{"formula": "OH-terminated amorphous HfO₂ (6.7 OH nm⁻²)", "case": "reaction O-H* + HfCp(NMe2)3 → O-Hf(C5H5)(NMe2)2* + HNMe2 (HfCp(NMe2)3 = (cyclopentadienyl)tris(dimethylamido)hafnium) at a full inhibitor layer of 1,2,4-triazole (bound by triazole + OH* → C2H2N3* + H2O; 4.2 per nm²), less one molecule per cell,, at a gas pressure of 10 Pa, in a 1.19 nm² simulation cell", "xc": "transition-state theory on HSE06-D3(BJ)//r2SCAN+rVV10", "remark": "not checked against measurements; a surface atom is drawn up, over an unknown barrier; from a constrained structure, not a true saddle; one patch of a glass that a learned potential made; the top may be a constrained point on the way into the layer; with estimated vibrations", "Arrhenius activation energy for reaction from the adsorbed state (250 °C) [eV]": 1.37, "log10[k(250 °C)/s⁻¹] for the adsorbed precursor state reacting": -4.0, "log10 k_r (reverse reaction, k_r in s⁻¹) at 250 °C": 2.4, "log10 γ (γ = reaction probability per collision) at 250 °C": -13.3}
{"formula": "OH-terminated amorphous SiO₂ (4.1 OH nm⁻²)", "case": "reaction O-H* + MoO2Cl2 → O-MoO2Cl* + HCl at a full inhibitor layer of benzoic acid (bound by PhCOOH + OH* → C7H5O2* + H2O; 3.4 per nm²), less one molecule per cell,, at a gas pressure of 10 Pa, in a 1.45 nm² simulation cell", "xc": "transition-state theory on rev-vdW-DF2//r2SCAN+rVV10", "remark": "not checked against measurements; one patch of a glass that a learned potential made; the slab has a lower form; with estimated vibrations", "Arrhenius activation energy for reaction from the adsorbed state (400 °C) [eV]": 1.03}
{"formula": "bare Ru(0001)", "case": "reaction Hf(NMe2)4 → C8H23HfN4* + H* (by C-H scission; Hf(NMe2)4 = tetrakis(dimethylamido)hafnium) at a full inhibitor layer of benzenethiol (bound by PhSH → C6H5S* + ½ H2; 1.9 per nm²), 1.57 nm² cell, gas at 10 Pa", "xc": "transition-state theory on optB88-vdW//r2SCAN+rVV10", "remark": "not checked against measurements; the inhibitors move aside, over an unknown barrier; with estimated vibrations", "Arrhenius activation energy for reaction from the adsorbed state (250 °C) [eV]": 0.55, "log10[k(250 °C)/s⁻¹] for the adsorbed precursor state reacting": 3.3, "log10 k_r (reverse reaction, k_r in s⁻¹) at 250 °C": 10.5, "log10 γ (γ = reaction probability per collision) at 250 °C": -7.1}
{"formula": "OH-terminated amorphous Al₂O₃ (7.2 OH nm⁻²)", "case": "reaction C11H19O2* + H2 → Hthd + H* at a full inhibitor layer of 2,2,6,6-tetramethyl-3,5-heptanedione (enol) (bound by Hthd + OH* → C11H19O2* + H2O; 1.8 per nm²), at a gas pressure of 10 Pa, in a 1.11 nm² simulation cell", "xc": "transition-state theory on HSE06-D3(BJ)//r2SCAN+rVV10", "remark": "r2SCAN+rVV10 missed its lab check on layers' densities and losses; a higher saddle may lie on the way; crowded by its periodic images; one patch of a glass that a learned potential made; the slab has a lower form", "Arrhenius activation energy for reaction from the adsorbed state (250 °C) [eV]": 1.92, "log10[k(250 °C)/s⁻¹] for the adsorbed precursor state reacting": -7.6, "log10 k_r (reverse reaction, k_r in s⁻¹) at 250 °C": 12.9, "log10 γ (γ = reaction probability per collision) at 250 °C": -21.2}
{"formula": "clean W(110)", "case": "reaction [C4H10O3P]H* + MoF6 → [C4H10O3P]MoF5* + HF at a full inhibitor layer of butylphosphonic acid (bound by BuPO3H2 → PC4H10O3* + ½ H2; 5.4 per nm²), at a gas pressure of 10 Pa, in a 1.48 nm² simulation cell", "xc": "transition-state theory on rev-vdW-DF2//r2SCAN+rVV10", "remark": "not checked against measurements; an unconfirmed saddle; each molecule is taken to wait as the bound ion; its electronic state is in doubt; the adsorbed precursor is ionized, so this holds only at about one per cell; with estimated vibrations", "Arrhenius activation energy for reaction from the adsorbed state (400 °C) [eV]": 1.19, "log10[k(400 °C)/s⁻¹] for the adsorbed precursor state reacting": 3.1}
{"formula": "bare Cu(111)", "case": "reaction [C4H9S]* + TiI4 → I* + [C4H9S]TiI3 at a full inhibitor layer of butanethiol (bound by BuSH → C4H9S* + ½ H2; 6.1 per nm²), less one molecule per cell,, 1.48 nm² cell, gas at 10 Pa", "xc": "transition-state theory on optB88-vdW//r2SCAN+rVV10", "remark": "not checked against measurements; from a constrained structure, not a true saddle; the top may be a constrained point on the way into the layer; with estimated vibrations", "Arrhenius activation energy for reaction from the adsorbed state (400 °C) [eV]": 2.01, "log10[k(400 °C)/s⁻¹] for the adsorbed precursor state reacting": -1.9, "log10 k_r (reverse reaction, k_r in s⁻¹) at 400 °C": -1.7, "log10 γ (γ = reaction probability per collision) at 400 °C": -12.5}
{"formula": "θ-phase TaN(0001) capped by one monolayer of NH in the next N positions", "case": "reaction N-H* + MoO2Cl2 → N-MoO2Cl* + HCl, at a gas pressure of 10 Pa, in a 0.89 nm² simulation cell", "xc": "transition-state theory on r2SCAN+rVV10", "remark": "this method missed its lab check on sticking probabilities; crowded by its periodic images; its electronic state is in doubt; the adsorbed molecule is an ion; with estimated vibrations", "Arrhenius activation energy for reaction from the adsorbed state (250 °C) [eV]": 1.05, "log10 of the first-order pre-exponential factor for reaction of the adsorbed species in s⁻¹ at 250 °C": 11.6, "log10[k(250 °C)/s⁻¹] for the adsorbed precursor state reacting": 1.5}
{"formula": "amorphous Si3N4 with 4.3 NH2 and 4.3 NH per nm²", "case": "reaction N-H* + Rh(acac)3 → N-Rh(acac)2* + Hacac (Rh(acac)3 = tris(acetylacetonato)rhodium), 2.33 nm² cell, gas at 10 Pa", "xc": "transition-state theory on ωB97M-V//r2SCAN+rVV10", "remark": "r2SCAN+rVV10 missed its lab check on sticking probabilities; a lower path may exist; its edge-sharing tetrahedra may be unusually reactive; one patch of a glass that a learned potential made; the slab has a lower form", "Arrhenius activation energy for reaction from the adsorbed state (250 °C) [eV]": 1.62, "log10[k(250 °C)/s⁻¹] for the adsorbed precursor state reacting": -3.3, "log10 k_r (reverse reaction, k_r in s⁻¹) at 250 °C": 6.3, "log10 γ (γ = reaction probability per collision) at 250 °C": -12.4}
{"formula": "bare TiN(100) slab", "case": "reaction [C6H6N]* + NiCp2 → C5H5* + [C6H6N]Ni(C5H5) (NiCp2 = bis(cyclopentadienyl)nickel) at a full inhibitor layer of aniline (bound by aniline → C6H6N* + ½ H2; 4.5 per nm²), at a gas pressure of 10 Pa, in a 1.78 nm² simulation cell", "xc": "transition-state theory on rev-vdW-DF2//r2SCAN+rVV10", "remark": "not checked against measurements; a structure isn't fully relaxed; from a constrained structure, not a true saddle; its electronic state is in doubt; with estimated vibrations", "Arrhenius activation energy for reaction from the adsorbed state (250 °C) [eV]": 4.62, "log10[k(250 °C)/s⁻¹] for the adsorbed precursor state reacting": -31.5}
{"formula": "clean Mo(110)", "case": "reaction Ru(tmm)(CO)3 → Ru(tmm)(CO)3* (between the inhibitors; Ru(tmm)(CO)3 = tricarbonyl(trimethylenemethane)ruthenium) at a full inhibitor layer of (dimethylamino)trimethylsilane (bound by SiMe3(NMe2) → SiC5H14N* + ½ H2; 2.0 per nm²), at a gas pressure of 10 Pa, in a 1.54 nm² simulation cell", "xc": "transition-state theory on optB88-vdW//r2SCAN+rVV10", "remark": "not checked against measurements; from a constrained structure, not a true saddle; its electronic state is in doubt; the inhibitors move aside, over an unknown barrier; the top may be a constrained point on the way into the layer; with estimated vibrations", "Arrhenius activation energy for reaction from the adsorbed state (250 °C) [eV]": 0.39, "log10[k(250 °C)/s⁻¹] for the adsorbed precursor state reacting": 7.3}
{"formula": "model of the native oxide film on cobalt, wurtzite CoO(0001) with bridging OH at a surface density of 5.7 nm⁻²", "case": "reaction O-H* + Hf(NMe2)4 → O-Hf(NMe2)3* + HNMe2 (Hf(NMe2)4 = tetrakis(dimethylamido)hafnium) at a full inhibitor layer of 3-hexyne (bound by hexyne + H* → C6H11*; 2.8 per nm²), less one molecule per cell,, at a gas pressure of 10 Pa, in a 1.40 nm² simulation cell", "xc": "transition-state theory on rev-vdW-DF2//r2SCAN+rVV10", "remark": "not checked against measurements; from a constrained structure, not a true saddle; the top may be a constrained point on the way into the layer; this method nearly closes the oxide's gap; with estimated vibrations", "Arrhenius activation energy for reaction from the adsorbed state (250 °C) [eV]": 0.79, "log10[k(250 °C)/s⁻¹] for the adsorbed precursor state reacting": 4.4, "log10 k_r (reverse reaction, k_r in s⁻¹) at 250 °C": 0.2, "log10 γ (γ = reaction probability per collision) at 250 °C": -8.1}